First-principles data

SbAsP6 (R3); RPA@r2SCAN; energy of mixing ΔE_mix (reference states: AsP3 and SbP3, both in space group R3) 11.19 meV atom⁻¹